Calculated properties

Task: estimate the r²SCAN (VASP, relaxed) result for C for Ge in the film (site 24, with 7 Ti as neighbours) at a contact of amorphous Ti0.50(Si,Ge)0.50 on Si0.5Ge0.5, wide sample 6.
Answer: E_seg relative to the bulk -0.51 eV, Φ_Bn shift -0.046 eV and dopant-induced volume change -13.4 Å3

Q: What does r²SCAN give for P for Si in the film (site 2, with 2 Ti and 4 Si as neighbours) at a contact of amorphous Ti0.50Si0.50 on Si, sample 8?
A: The dopant-induced volume change is -2.68 Å3, the residual energy after dopant removal is 0.0014 eV and the abs(ΔV) remaining after removal of the dopant is 0.061 Å3.